First-principles data

Within transition-state theory on rev-vdW-DF2//r2SCAN+rVV10 (no better than guessing on published processes), the initial uptake of MoCl5 after the inhibitor benzaldehyde (100 Pa; a layer with a one-molecule gap in each cell wherever it stays) on bare Mo(110) vs. amorphous Si3N4 (4.3 nm⁻² NH2, 4.3 nm⁻² NH) (10 Pa precursor partial pressure) (remark: this method missed its lab check on sticking probabilities; first steps on ideal surfaces, not a film's selectivity; one patch of a glass that a learned potential made; the limits are for a further step that takes 1 s or no time; the slab has a lower form; this approach missed its lab check on selectivity; uptake on Mo(110) may be too high; uptake on Si3N4 may be too high) is found to have a lower bound on log10 of the ratio of uptake rates, Mo(110) to Si3N4, at 550 °C of 0.4 and an upper end of the range of log10(rate on Mo(110) / rate on Si3N4) for uptake at 550 °C of 1.4.